Re (space group P63/mmc), C interstitial defect, P_CH4 = P_H2 = 1 bar, solid solution only, compounds not considered / r²SCAN+rVV10 on rescaled r²SCAN geometries (remark: the same calculation in r2SCAN missed its lab check on heats of solution; beyond the dilute limit, so only a formal value) / log10 of the solubility in C atoms per host atom (800 °C) 0.6